Within DFT-PBE, the point defect Pb_Mo in β-molybdenum digermanide (I4/mmm, #139) (1-in-9 doping, with +1% equibiaxial strain parallel to (001)) (remark: doubtful: it includes the strain energy of another functional's geometry) is found to have a substitution energy of 4.91 eV.
B substituting for Si (site 3 of 3) in Ge5Si3 (P3m1) (1 in 12) was studied in DFT-PBE, where its substitution energy equals 0.96 eV.
Within DFT-PBEsol, the point defect Au_Zn in ZnN₂O₆ (Pa3̄, #205) (1/4 substitution) is found to have a substitution energy of 4.00 eV.
Sb substituting for Mg in rutile MgF2 (P42/mnm) (under -2.4% of biaxial strain in the (001) plane, 1 in 8) was studied in DFT-PBEsol, where its substitution energy equals 7.62 eV.
The point defect O_N (site 3 of 4) in NbTa₅N₆ (Pmm2, #25) (1/12 substitution) was studied in DFT-PBEsol, where its substitution energy equals -0.42 eV.
S substituting for Cl in TaAsCl (P-6m2) (1 in 8) was studied in PBE+D3(BJ), where its substitution energy equals -0.90 eV.
Within PBEsol+D3(BJ), the point defect P_Si in PbSi₂C₃ (Imm2, #44) (1/10 substitution) (remark: doubtful: it includes the strain energy of another functional's geometry) is found to have a substitution energy of 1.37 eV.
Within RPBE, the point defect Sn_In in Ga₂InScO₆ (R3, #146) (1/4 substitution) (remark: doubtful: it includes the strain energy of another functional's geometry) is found to have a substitution energy of 1.19 eV.